First-principles data

Formula; Symmetry; Method; Total magnetic moment per atom [Bohr magnetons per atom]
ordered CdSn₀.₅Ge₀.₅N₂; No. 31; r2SCAN; 0.0